DFT results

Compound, Space group, Method, Remark, top zone-centre optical mode [cm^-1]
GaAlSe2, No. 187, PET-OMAD-S+D3(BJ) (machine-learned potential), without LO-TO splitting, 456
YZn2Ga2, No. 129, SevenNet-0 (machine-learned potential), without LO-TO splitting, 239